DFT results

Y4Zr3O12 [#2]
functional: DFT-HSE06
calculated minimum vertical gap between the valence and conduction bands: 5.96 eV

RbMnO4 [#14]
functional: DFT-HSE06
calculated minimum vertical gap between the valence and conduction bands: 3.28 eV

K2Se2 [P-62m]
functional: DFT-HSE06
calculated minimum vertical gap between the valence and conduction bands: 2.21 eV

Ba2CuScO4 [#123]
functional: DFT-HSE06
calculated minimum vertical gap between the valence and conduction bands: 3.53 eV
calculated band gap including spin-orbit coupling: 3.40 eV